Y3CuAl5 (space group P-62m), (10-10) surface, 18.1 Å film
functional: HSE
density of states within about 0.2 eV of the Fermi level: 0.327 states/eV per atom